DFT results

We ran MACE-MPA-0 (machine-learned potential) on trigonal Mg₃Mn₃Se₂Te₄ (P3m1) and found that its wavenumber of the lowest-lying optical phonon at the Brillouin zone centre (negative if imaginary) is 20.40 cm⁻¹. We ran PET-OMat-S+D3(BJ) (machine-learned potential) on MgCu2HfTe4 (I-42m) and found that its wavenumber of the lowest-lying optical phonon at the Brillouin zone centre (negative if imaginary) is 35.44 cm⁻¹. When trigonal Sb₃AlN₂As₂ (P3m1) is calculated with PBEsol, the wavenumber of the lowest-lying optical phonon at the Brillouin zone centre (negative if imaginary) is 12.99 cm⁻¹. When tetragonal WAs (I4₁md) is calculated with PBEsol, the wavenumber of the lowest-lying optical phonon at the Brillouin zone centre (negative if imaginary) is 101.2 cm⁻¹. We ran PET-OMat-S (machine-learned potential) on rhombohedral Sn₂Hg₂SSeTe₂ (R3m) and found that its wavenumber of the lowest-lying optical phonon at the Brillouin zone centre (negative if imaginary) is -41.23 cm⁻¹. When monoclinic HSbSe₂ (C2/m) is calculated with PET-OMat-S+D3(BJ) (machine-learned potential), the wavenumber of the lowest-lying optical phonon at the Brillouin zone centre (negative if imaginary) is 42.88 cm⁻¹. When CuSbSeTe (R-3m) is calculated with PET-OMat-S+D3(BJ) (machine-learned potential), the wavenumber of the lowest-lying optical phonon at the Brillouin zone centre (negative if imaginary) is 17.29 cm⁻¹. We ran PBEsol on hcp Ni (P63/mmc) (-2% biaxial strain in the (10-10) plane) and found that its wavenumber of the lowest-lying optical phonon at the Brillouin zone centre (negative if imaginary) is 150.4 cm⁻¹. We ran SevenNet-l3i5 (machine-learned potential) on orthorhombic SrNiGa₂ (Cmcm) and found that its wavenumber of the lowest-lying optical phonon at the Brillouin zone centre (negative if imaginary) is 41.99 cm⁻¹. When Sr4In2C (I41/amd) is calculated with MACE-MPA-0 (machine-learned potential), the wavenumber of the lowest-lying optical phonon at the Brillouin zone centre (negative if imaginary) is 38.14 cm⁻¹. We ran HSEsol on hexagonal Nb₃AlN₂ (P6₃/mmc) and found that its wavenumber of the lowest-lying optical phonon at the Brillouin zone centre (negative if imaginary) is 60.54 cm⁻¹. When cubic Ca₂ScTaO₆ (Fm3̄m) is calculated with SevenNet-0 (machine-learned potential), the wavenumber of the lowest-lying optical phonon at the Brillouin zone centre (negative if imaginary) is -230.6 cm⁻¹. We ran PET-OMAD-S (machine-learned potential) on monoclinic ZnWSe₄ (P2/c) and found that its wavenumber of the lowest-lying optical phonon at the Brillouin zone centre (negative if imaginary) is 38.42 cm⁻¹. When alpha-niobium dioxide (I4₁/a) ((001)-plane biaxial strain: +1%, cell clamped out of plane) is calculated with HSE06, the wavenumber of the lowest-lying optical phonon at the Brillouin zone centre (negative if imaginary) is 78.96 cm⁻¹. We ran PBEsol on rhombohedral MgPbSSe (R3m) (uniaxially strained by -2.4% along [0001]) and found that its wavenumber of the lowest-lying optical phonon at the Brillouin zone centre (negative if imaginary) is 76.55 cm⁻¹. When monoclinic NbVSe₄ (Pm) is calculated with rVV10, the wavenumber of the lowest-lying optical phonon at the Brillouin zone centre (negative if imaginary) is 101.6 cm⁻¹. We ran SevenNet-0 (machine-learned potential) on orthorhombic CoAgCu₂ (Pmm2) and found that its wavenumber of the lowest-lying optical phonon at the Brillouin zone centre (negative if imaginary) is 51.24 cm⁻¹. We ran rVV10 on monoclinic Zr₂NbSnS₈ (P2/m) and found that its wavenumber of the lowest-lying optical phonon at the Brillouin zone centre (negative if imaginary) is 43.58 cm⁻¹. When Fe3PtNi4 (C2/m) is calculated with EAM (force field), the wavenumber of the lowest-lying optical phonon at the Brillouin zone centre (negative if imaginary) is 88.40 cm⁻¹. When tetragonal Sc₅Ir₄Ga (P4/mmm) is calculated with PET-OMat-S (machine-learned potential), the wavenumber of the lowest-lying optical phonon at the Brillouin zone centre (negative if imaginary) is 54.46 cm⁻¹. We ran PBEsol on tetragonal MnPt₅Ga₄ (P4/mmm) and found that its wavenumber of the lowest-lying optical phonon at the Brillouin zone centre (negative if imaginary) is 28.14 cm⁻¹. We ran vdW-DF2 on Ca2AlNbO6 (Fm-3m) and found that its wavenumber of the lowest-lying optical phonon at the Brillouin zone centre (negative if imaginary) is -197.8 cm⁻¹. When tetragonal BaAl₄ (I4/mmm) ((001) biaxial strain, ε = -0.75%) is calculated with PBEsol, the wavenumber of the lowest-lying optical phonon at the Brillouin zone centre (negative if imaginary) is 84.38 cm⁻¹. We ran PET-OMat-S (machine-learned potential) on tetragonal V₂FeGaN (P4/mmm) and found that its wavenumber of the lowest-lying optical phonon at the Brillouin zone centre (negative if imaginary) is 89.21 cm⁻¹.